Calculated properties

trigonal SrLaAg$_2$Ge$_2$ (P$\bar{3}$m1) by HSE (remark: doubtful: it relaxed to a cell whose proportions differ from the given one's by over 8%) -> K$_0$ 56 GPa
orthorhombic SrTiSi$_2$O$_7$ (Cmcm) by r2SCAN+D3(BJ) -> mean atomic volume 12 Å3/atom
orthorhombic W$_2$IrCo (Pmmm) by PET-OMat-S (machine-learned potential) -> mean atomic volume 14 Å3/atom
monoclinic Zr$_3$Ta$_6$BC$_2$ (C2/m) by HSE -> mean atomic volume 16 Å3/atom